First-principles data

When B_Si at the C core of the vacancy-type Frank partial in carborundum (P6₃mc) (4H polytype, b = 1/4[0001], line direction ⟨11-20⟩, fault plane (0001), lowest-energy core found, one defect every 12.3 Å along the line) is calculated with r²SCAN, the distance from B to its nearest atom (in the bulk, charge -1) is 1.76 Å and the Löwdin charge of B (in the bulk, charge -1) is 0.10 e. When B_Al at the As core of the 30° Shockley partial dislocation in aluminium arsenide (F-43m) (Burgers vector 1/6⟨112⟩, line along ⟨110⟩, glide plane (111), core structure: glide set, with its core atoms paired along the line, one defect per 16.1 Å of line) is calculated with r²SCAN, the distance from B to its nearest atom (at the core, charge 0) is 2.12 Å, the Löwdin charge of B (at the core, charge 0) is -0.35 e, the distance of its best site from the core's centre (charge 0) is 6.6 Å and the excess Voronoi volume of its best site in the clean core (charge 0) is -2.7 %.